Calculated properties

gaseous CuCp(OH2), name: aqua(cyclopentadienyl)copper by ωB97M-V without VV10//ωB97X-D3(BJ) => net dipole moment 5.69 D
gaseous Mo(SiH3)F5, name: pentafluoro(silyl)molybdenum by ωB97M-V without VV10//ωB97X-D3(BJ) => net dipole moment 2.70 D